Calculated properties

## CuHgInI6 [Cc]
r²SCAN+rVV10 results
ΔHf: -0.39 eV/atom

## Ti3Fe3CoAl [R3m]
r²SCAN results
ΔHf: -0.34 eV/atom

## Li4Rh2PbAs [I-42d]
PBE results
ΔHf: -0.43 eV/atom

## VFe2B [Fm-3m, cubic]
PBE results
ΔHf: -0.18 eV/atom